DFT results

formula; symmetry; functional; result
In2MgY3; P-3m1; r2SCAN+rVV10; "D_calc 5.49 g/cm^3; formation energy ΔEcp relative to the most competing phases 4 meV atom⁻¹; atomisation energy per atom 3.87 eV atom⁻¹; total density of states (TDOS) at EF 0.52 per eV per atom"
V3ZrO9; Cc; r2SCAN+U; "D_calc 2.92 g/cm^3; formation energy ΔEcp relative to the most competing phases 50 meV atom⁻¹"
Cu3Th2; Cmcm; DFT-r2SCAN; "D_calc 10.52 g/cm^3; formation energy ΔEcp relative to the most competing phases 11 meV atom⁻¹; atomisation energy per atom 4.86 eV atom⁻¹; total density of states (TDOS) at EF 0.83 per eV per atom"
Pd5Ga2Si; Pbam; DFT-r2SCAN; "D_calc 10.04 g/cm^3; formation energy ΔEcp relative to the most competing phases 37 meV atom⁻¹; atomisation energy per atom 4.48 eV atom⁻¹; total density of states (TDOS) at EF 0.35 per eV per atom"